{"compound": "RbZrTi4NbSi10Sb2", "space_group": "Imm2, #44", "method": "r²SCAN", "crystal density [g/cm3]": 4.92, "energy above the lowest-energy combination of other phases [meV atom⁻¹]": 52, "energy of cohesion [eV atom⁻¹]": 4.93, "DOS at EF [per eV per atom]": 0.33}
{"compound": "RaAgAuGeS4", "space_group": "C2, #5", "method": "r²SCAN", "crystal density [g/cm3]": 5.91, "energy above the lowest-energy combination of other phases [meV atom⁻¹]": 0, "energy of cohesion [eV atom⁻¹]": 3.80}
{"compound": "MgAlSbTe", "space_group": "Pmn21, #31", "method": "r²SCAN+rVV10", "crystal density [g/cm3]": 4.00, "energy above the lowest-energy combination of other phases [meV atom⁻¹]": 49, "energy of cohesion [eV atom⁻¹]": 3.30}
{"compound": "LaAu3O6", "space_group": "P21/m, #11", "method": "r²SCAN", "crystal density [g/cm3]": 9.62, "energy above the lowest-energy combination of other phases [meV atom⁻¹]": -46, "energy of cohesion [eV atom⁻¹]": 4.29}
{"compound": "C15 ZrFe2", "space_group": "Fd-3m", "expt.": "density = 7.7 g/cm³", "method": "r²SCAN", "crystal density [g/cm3]": 7.54, "energy above the lowest-energy combination of other phases [meV atom⁻¹]": -82, "energy of cohesion [eV atom⁻¹]": 5.20, "DOS at EF [per eV per atom]": 0.60}
{"compound": "Nb3W2Tl", "space_group": "Cmcm, #63", "method": "r²SCAN", "crystal density [g/cm3]": 12.58, "energy above the lowest-energy combination of other phases [meV atom⁻¹]": 130, "energy of cohesion [eV atom⁻¹]": 6.13, "DOS at EF [per eV per atom]": 0.69}
{"compound": "ordered Mg0.25Zn0.75S", "space_group": "P-43m, #215", "method": "r²SCAN+rVV10", "crystal density [g/cm3]": 3.60, "energy above the lowest-energy combination of other phases [meV atom⁻¹]": 27, "energy of cohesion [eV atom⁻¹]": 3.52}
{"compound": "Si5C5H2", "space_group": "P3m1, #156", "method": "r²SCAN+rVV10", "crystal density [g/cm3]": 2.74, "energy above the lowest-energy combination of other phases [meV atom⁻¹]": 26, "energy of cohesion [eV atom⁻¹]": 5.88}
{"compound": "Ba14AcBi7In6O42", "space_group": "R-3, #148", "method": "r²SCANh", "crystal density [g/cm3]": 7.68, "energy above the lowest-energy combination of other phases [meV atom⁻¹]": 8}
{"compound": "WTeS", "space_group": "Pnnm", "method": "r²SCAN+rVV10", "crystal density [g/cm3]": 8.71, "energy above the lowest-energy combination of other phases [meV atom⁻¹]": 31, "energy of cohesion [eV atom⁻¹]": 5.12}
{"compound": "Th7Mo2O16", "space_group": "I4/mmm", "method": "r²SCAN", "crystal density [g/cm3]": 9.50, "energy of cohesion [eV atom⁻¹]": 7.61}
{"compound": "Cs2Th5Sb6", "space_group": "R-3m, #166", "method": "r²SCAN+rVV10", "crystal density [g/cm3]": 6.99, "energy above the lowest-energy combination of other phases [meV atom⁻¹]": 37, "energy of cohesion [eV atom⁻¹]": 4.80, "DOS at EF [per eV per atom]": 0.55}
{"compound": "Fe4CoAs4", "space_group": "I4/m, #87", "method": "r²SCAN", "crystal density [g/cm3]": 6.89, "energy above the lowest-energy combination of other phases [meV atom⁻¹]": 103, "energy of cohesion [eV atom⁻¹]": 3.93, "DOS at EF [per eV per atom]": 0.34}
{"compound": "KSc2ThTe2", "space_group": "P4/mmm, #123", "method": "r²SCAN", "crystal density [g/cm3]": 5.97, "energy above the lowest-energy combination of other phases [meV atom⁻¹]": 51, "energy of cohesion [eV atom⁻¹]": 4.18, "DOS at EF [per eV per atom]": 0.63}
{"compound": "AsO (arsenic monoxide)", "space_group": "P3m1, #156", "method": "r²SCAN+rVV10", "crystal density [g/cm3]": 3.35, "energy above the lowest-energy combination of other phases [meV atom⁻¹]": 72, "energy of cohesion [eV atom⁻¹]": 3.97}
{"compound": "BiRu2O6", "space_group": "P-31m, #162", "method": "r²SCAN", "crystal density [g/cm3]": 7.31, "energy above the lowest-energy combination of other phases [meV atom⁻¹]": 28, "energy of cohesion [eV atom⁻¹]": 4.71}
{"compound": "ZrAuIn", "space_group": "F-43m, #216", "method": "r²SCAN", "crystal density [g/cm3]": 9.90, "energy above the lowest-energy combination of other phases [meV atom⁻¹]": -75, "energy of cohesion [eV atom⁻¹]": 4.45}
{"compound": "HfAuIn", "space_group": "F-43m, #216", "method": "LDA", "crystal density [g/cm3]": 12.82, "energy above the lowest-energy combination of other phases [meV atom⁻¹]": -21}
{"compound": "CsBiTe2", "space_group": "R-3m, #166", "method": "r²SCAN+rVV10", "crystal density [g/cm3]": 6.14, "energy above the lowest-energy combination of other phases [meV atom⁻¹]": -25, "energy of cohesion [eV atom⁻¹]": 2.83}
{"compound": "ReO2(AsO4)", "space_group": "P-1, #2", "method": "r²SCAN+rVV10", "crystal density [g/cm3]": 5.88, "energy above the lowest-energy combination of other phases [meV atom⁻¹]": 17, "energy of cohesion [eV atom⁻¹]": 4.98}
{"compound": "RbAl6Si2F27", "space_group": "C2, #5", "method": "r²SCAN", "crystal density [g/cm3]": 3.33, "energy above the lowest-energy combination of other phases [meV atom⁻¹]": 22, "energy of cohesion [eV atom⁻¹]": 5.23}
{"compound": "Ho2Ni12As7", "space_group": "P-6, #174", "method": "r²SCAN", "crystal density [g/cm3]": 9.15, "energy above the lowest-energy combination of other phases [meV atom⁻¹]": -7, "DOS at EF [per eV per atom]": 0.52}
{"compound": "Ti15Ga5Sn4", "space_group": "Cmcm", "method": "r²SCAN", "crystal density [g/cm3]": 6.04, "energy above the lowest-energy combination of other phases [meV atom⁻¹]": 32, "energy of cohesion [eV atom⁻¹]": 4.51, "DOS at EF [per eV per atom]": 0.40}
{"compound": "FeOF (iron oxyfluoride)", "space_group": "Pmc21, #26", "expt.": "FeOF (rutile, P42/mnm): density = 4.55 g/cm³ (single crystal, X-ray density, X-ray cell)", "method": "r²SCAN+U", "crystal density [g/cm3]": 4.18, "energy above the lowest-energy combination of other phases [meV atom⁻¹]": 67}
{"compound": "Mo7TcGe8Si8", "space_group": "I4mm, #107", "method": "r²SCAN", "crystal density [g/cm3]": 7.70, "energy above the lowest-energy combination of other phases [meV atom⁻¹]": 54, "energy of cohesion [eV atom⁻¹]": 5.02, "DOS at EF [per eV per atom]": 0.19}
{"compound": "Mg6Ni3CdZn2Sb3Te6", "space_group": "P3m1", "method": "r²SCAN+rVV10", "crystal density [g/cm3]": 5.98, "energy above the lowest-energy combination of other phases [meV atom⁻¹]": 46, "energy of cohesion [eV atom⁻¹]": 3.20, "DOS at EF [per eV per atom]": 0.17}
{"compound": "BaZrO3", "space_group": "Imma", "expt.": "BaZrO3 (Pm-3m): density = 6.26 g/cm³ (pycnometry)", "method": "r²SCAN", "crystal density [g/cm3]": 6.18, "energy above the lowest-energy combination of other phases [meV atom⁻¹]": -52, "energy of cohesion [eV atom⁻¹]": 6.85}
{"compound": "KBa6SrBi3Te3", "space_group": "R3, #146", "method": "r²SCAN+rVV10", "crystal density [g/cm3]": 5.70, "energy above the lowest-energy combination of other phases [meV atom⁻¹]": 28, "energy of cohesion [eV atom⁻¹]": 3.75}
{"compound": "AcTh3Ru4", "space_group": "Pm, #6", "method": "r²SCAN", "crystal density [g/cm3]": 11.98, "energy above the lowest-energy combination of other phases [meV atom⁻¹]": 54, "energy of cohesion [eV atom⁻¹]": 6.21, "DOS at EF [per eV per atom]": 0.64}
{"compound": "Cu2MgSiTe4", "space_group": "Pmn21, #31", "method": "r²SCAN+rVV10", "crystal density [g/cm3]": 5.22, "energy of cohesion [eV atom⁻¹]": 3.43}
{"compound": "Ca5Ge4", "space_group": "Pnma", "method": "r²SCAN", "crystal density [g/cm3]": 3.46, "energy above the lowest-energy combination of other phases [meV atom⁻¹]": 37, "energy of cohesion [eV atom⁻¹]": 3.60, "DOS at EF [per eV per atom]": 0.65}
{"compound": "C15 LaPt2", "space_group": "Fd-3m", "method": "r²SCAN", "crystal density [g/cm3]": 14.69, "energy of cohesion [eV atom⁻¹]": 6.25, "DOS at EF [per eV per atom]": 0.302}